Simulation summary

Mg3ZnSe4 (I-42m) by r²SCAN+rVV10 -> formation energy -1.28 eV/atom